DFT results

Within r2SCAN+rVV10, Sc-doped polar orthorhombic HfO2 (Pca2₁) with Sc on 12.5% of cation sites and charge-compensating vacancies on 3.12% of O sites (clamped to the polar phase's (001) plane at +2% biaxial strain, in its own lowest orientation, one quasi-random Hf28Sc4O62 cell) is found to have an effective coordination number (ECN) of Sc of 5.8, an average bond length lav of Sc of 2.128 Å, an effective coordination number (ECN) of Hf of 6.5, an average bond length lav of Hf of 2.133 Å, an effective coordination number (ECN) of O of 3.4 and an average bond length lav of O of 2.133 Å.